{"compound": "N", "space_group": "P63/mmc", "system": "-1% biaxial strain in the (0001) plane", "method": "HSE06+D3", "remark": "doubtful: two programs disagree under rev-vdW-DF2", "c lattice constant [Å]": 7.472, "experiment": "unstrained N2 (β, A3, P63/mmc): a = 4.04, c = 6.62 Å (40 K)"}